r2SCAN run on CuAl2Se3Br2 [P-3m1], element: Se finished: mean screening shift of the Se 3d5/2 core level = 0.68 eV
r2SCAN run on Se₂Br₃Cl₃ [P1̄, no. 2], element: Se finished: mean screening shift of the Se 3d5/2 core level = 0.34 eV